{"compound": "Ir3 Sc1 Ti2", "space_group": "P4/mmm, tetragonal", "method": "r²SCAN", "calculated band gap with spin-orbit coupling [eV]": 0.00}
{"compound": "Au1 Ge1 V6", "space_group": "Pm-3, cubic", "method": "r²SCAN", "calculated band gap with spin-orbit coupling [eV]": 0.00}
{"compound": "Ti8Pt7Al15", "space_group": "Imm2", "method": "r²SCAN", "calculated band gap with spin-orbit coupling [eV]": 0.00}
{"compound": "C1 Sc1 Sn2 Y3", "space_group": "Immm, orthorhombic", "method": "HSE06", "calculated band gap with spin-orbit coupling [eV]": 0.00}
{"compound": "Bi1 Sb2 Sc3", "space_group": "Immm, orthorhombic", "method": "HSE06", "calculated band gap with spin-orbit coupling [eV]": 0.00}
{"compound": "SrNi2Sn2", "space_group": "P4/nmm", "method": "r²SCAN", "calculated band gap with spin-orbit coupling [eV]": 0.00}
{"compound": "Hf2 Si4 Ti3", "space_group": "P21/c, monoclinic", "method": "r²SCAN", "calculated band gap with spin-orbit coupling [eV]": 0.00}
{"compound": "Ba3Bi2CdO9", "space_group": "P-3m1", "method": "HSE06", "calculated band gap with spin-orbit coupling [eV]": 0.00}